DFT results

DFT-HSE06 run on N2 Na1 Nb1 [I-42d] finished: calculated minimum direct energy gap = 3.58 eV, calculated E_gap with SO coupling = 3.42 eV
r2SCAN+U run on Cu3Nb7O19 [R-3c] finished: enthalpy of formation = -2.59 eV per atom
DFT-r2SCAN run on Heusler Cu2TiIn [Fm-3m], (110) surface (remark: on (110), with the saddle 0.13 eV below the gas) finished: r2SCAN E_act for surface dissociation of H2 (gas-phase initial state) = 0 eV
DFT-r2SCAN run on K11 N39 Zr26 [P-1] (remark: the magnetic order is undecided) finished: magnetic moment = 0.02 μB per atom
DFT-r2SCAN run on Lu2NiSi6 [C2/m] finished: magnetic moment = 0.00 μB per atom
DFT-r2SCAN run on Be1 Fe2 W1 [Fm-3m] finished: shear modulus G = 101 GPa, elastic modulus = 250 GPa
DFT-r2SCAN run on Ba3 Pt1 S6 Zr1 [Cc] finished: density ρ = 5.06 g/cc, energy relative to competing phases = 30 meV/atom, cohesive energy = 5.14 eV per atom
DFT-HSE06 run on Li7BiSe2 [C2/m] finished: calculated minimum direct energy gap = 2.13 eV, calculated E_gap with SO coupling = 1.37 eV